First-principles data

According to rev-vdW-DF2, AlGa7Se5Te3 [P3m1] (at p = 2 GPa) has a computed band gap of 0.38 eV.
According to N12-SX, Cl6KNaU [Cm] has a magnetic moment of 0.22 μB/atom.